orthorhombic Sc3Sb2P (space group Fddd, #70); r²SCAN; DOS at EF with SOC: 0.15 per eV per atom